crystal	space group	system	functional	remark	result	experimental value
InGaTa₂O₈	No. 8	-	DFT (r2SCAN)	-	atomic volume 13 Å³/atom	-
LaCu3O4	Pm-3n	-	r2SCAN+D3(BJ)	-	formation energy from the elements -1.6 eV atom⁻¹	-
SmNiRuGe₂	No. 119	at 1.5 GPa	DFT (PBEsol)	-	atomic volume 17 Å³/atom	-
KAcFeH₆	No. 156	-	hybrid DFT (HSE06)	-	electron band mass 1.17 mₑ	-
PdTe	No. 225	-	DFT (r2SCAN)	-	formation energy from the elements -0.3 eV atom⁻¹	PdTe (P63/mmc): formation enthalpy = -39 kJ/mol (298 K)
Pb₂Sn₂MgS₅	No. 160	at 4 GPa	DFT (PBEsol)	-	atomic volume 22 Å³/atom	-
Ga₂SeS	No. 8	-1% uniaxial strain along [100]	r2SCAN+D3(BJ)	-	ΔE vs. the undeformed cell 0.375 meV/atom; uniaxial tensile stress (negative in compression) -0.687 GPa	-
Sr4Mg5La	P4/mmm	-	r2SCAN+rVV10	-	atomic volume 35 Å³/atom	-
InGa₃AlSb₅	No. 8	-	PET-MAD-S 1.6 (machine-learned potential)	-	wavenumber of the lowest-lying optical phonon at the Brillouin zone centre (negative if imaginary) 29.30 cm^-1	-
CaMgAg₂Al₂	No. 164	-	DFT (LDA)	-	density of states within about 0.2 eV of the Fermi energy 0.419 states/eV per atom	-
C₆H₁₄N₂Te₁₀	No. 2	-1.6% uniaxial strain along [100]	rVV10	-	longest H bond length in the first coordination shell 1.733 Å; average Poisson strain 0.476 %	-
Cd₂HgSSe₂	No. 36	-	DFT (PBEsol)	-	formation energy from the elements -0.4 eV atom⁻¹	-
Zn₆S₂SeTe₃	No. 156	-	PET-OMat-S (machine-learned potential)	-	single-crystal elastic constant C44 20.32 GPa; VRH Poisson's ratio 0.294; speed of sound (longitudinal, polycrystalline) 4.027 km s⁻¹; polycrystalline shear wave velocity 2.174 km s⁻¹; Debye temperature (elastic) 245.8 K	-
Cd₃ZnHg₂O₆	No. 12	C2/m order with 33% unlike pairs	DFT (r2SCAN)	-	crystallographic density D_x 8.769 g/cc; mean distance to the closest neighbouring atom 2.072 Å; a-axis lattice constant 5.727 Å; b-axis length 10.46 Å; c-axis length 11.44 Å; β (conventional cell) 96.15 deg	-
TaCu₂Al	No. 123	-	DFT (r2SCAN)	doubtful	density of states within about 0.2 eV of the Fermi energy 0.440 states/eV per atom	-
RbAlS₂	No. 40	-	DFT (LDA)	-	structural energy difference relative to the Immm form 4.38 meV/atom	-